DFT results

rhombohedral AlSiSe [R-3m, no. 166], for T = 300 K by r2SCAN+rVV10 => frequency below which phonons contribute 50% of κ_L 65 1/cm, frequency below which phonons contribute 90% of κ_L 164 1/cm
monoclinic MgSrP3O2N5 [P21/c, no. 14], for T = 300 K by r2SCAN => frequency below which phonons contribute 50% of κ_L 60 1/cm, frequency below which phonons contribute 90% of κ_L 273 1/cm
α-manganese sulphate, for T = 600 K by r2SCAN+U => frequency below which phonons contribute 50% of κ_L 77 1/cm, frequency below which phonons contribute 90% of κ_L 222 1/cm
rhombohedral AlGeTe [R-3m, no. 166], for T = 600 K by r2SCAN+rVV10 => frequency below which phonons contribute 50% of κ_L 54 1/cm, frequency below which phonons contribute 90% of κ_L 97 1/cm
orthorhombic AlAgSeS [I212121, no. 24], for T = 300 K by r2SCAN => frequency below which phonons contribute 50% of κ_L 38 1/cm, frequency below which phonons contribute 90% of κ_L 352 1/cm
triclinic GaPSeS3 [P1, no. 1], for T = 300 K by r2SCAN => frequency below which phonons contribute 50% of κ_L 44 1/cm, frequency below which phonons contribute 90% of κ_L 89 1/cm
Zr2TiO6 [P42/mnm], at 300 K by r2SCAN => frequency below which phonons contribute 50% of κ_L 96 1/cm, frequency below which phonons contribute 90% of κ_L 266 1/cm
orthorhombic VCaLiO4 [Cmcm, no. 63], for T = 300 K by r2SCAN => frequency below which phonons contribute 50% of κ_L 75 1/cm, frequency below which phonons contribute 90% of κ_L 195 1/cm
orthorhombic VO2F (vanadium dioxide fluoride) [Pnma, no. 62], for T = 600 K by r2SCAN+rVV10 => frequency below which phonons contribute 50% of κ_L 99 1/cm, frequency below which phonons contribute 90% of κ_L 666 1/cm
rhombohedral Rh3Fe2CuS8 [R3m, no. 160], for T = 300 K by r2SCAN => frequency below which phonons contribute 50% of κ_L 49 1/cm, frequency below which phonons contribute 90% of κ_L 99 1/cm
Ta2Co2GaSb [I-42d], at 300 K by r2SCAN => frequency below which phonons contribute 50% of κ_L 68 1/cm, frequency below which phonons contribute 90% of κ_L 139 1/cm
trilayer nickelate La-438, for T = 300 K by r2SCAN+U => frequency below which phonons contribute 50% of κ_L 80 1/cm, frequency below which phonons contribute 90% of κ_L 363 1/cm
Al3Na4Ge3O12Br sodalite, for T = 600 K by r2SCAN => frequency below which phonons contribute 50% of κ_L 34 1/cm, frequency below which phonons contribute 90% of κ_L 112 1/cm
beta-cobalt tetraborate, for T = 300 K by r2SCAN+U => frequency below which phonons contribute 50% of κ_L 109 1/cm, frequency below which phonons contribute 90% of κ_L 316 1/cm
Sr4Mn3O8Cl2 [I4/mmm], at 600 K by r2SCAN+U+rVV10 => frequency below which phonons contribute 50% of κ_L 91 1/cm, frequency below which phonons contribute 90% of κ_L 334 1/cm
tetragonal ZrCoSbO6 [P42nm, no. 102], for T = 300 K by r2SCAN+U => frequency below which phonons contribute 50% of κ_L 77 1/cm, frequency below which phonons contribute 90% of κ_L 222 1/cm
ZnIn2Te3S [P1], at 300 K by r2SCAN+rVV10 => frequency below which phonons contribute 50% of κ_L 29 1/cm, frequency below which phonons contribute 90% of κ_L 54 1/cm
rhombohedral Bi2MgTiO6 (bismuth magnesium titanate) [R3, no. 146], for T = 300 K by r2SCAN => frequency below which phonons contribute 50% of κ_L 40 1/cm, frequency below which phonons contribute 90% of κ_L 191 1/cm
CuGaSnSe4 [I-4], at 300 K by r2SCAN+rVV10 => frequency below which phonons contribute 50% of κ_L 36 1/cm, frequency below which phonons contribute 90% of κ_L 62 1/cm
hexagonal Ga2Mo2C [P63/mmc, no. 194], for T = 300 K by r2SCAN => frequency below which phonons contribute 50% of κ_L 74 1/cm, frequency below which phonons contribute 90% of κ_L 205 1/cm
delafossite CuYO2 [R-3m, no. 166], for T = 600 K by r2SCAN => frequency below which phonons contribute 50% of κ_L 56 1/cm, frequency below which phonons contribute 90% of κ_L 162 1/cm
trigonal SnK2As2S6 [P-3, no. 147], for T = 300 K by r2SCAN+rVV10 => frequency below which phonons contribute 50% of κ_L 39 1/cm, frequency below which phonons contribute 90% of κ_L 107 1/cm
MnHfO3 [R-3], at 300 K by r2SCAN+U => frequency below which phonons contribute 50% of κ_L 50 1/cm, frequency below which phonons contribute 90% of κ_L 165 1/cm
Ga-1212 GaCu2EuSr2O7, for T = 300 K by r2SCAN => frequency below which phonons contribute 50% of κ_L 62 1/cm, frequency below which phonons contribute 90% of κ_L 274 1/cm